Simulation summary

H in hcp Ru at the symmetric tilt grain boundary with boundary plane (11$\bar{2}$3) and rotation axis [1$\bar{1}$00], most stable interstitial site, solute coverage of 1 atom per 0.83 nm² by DFT-r2SCAN (remark: this method missed its lab check) => segregation energy from an interstitial site in bulk Ru (negative if bound) -0.21 eV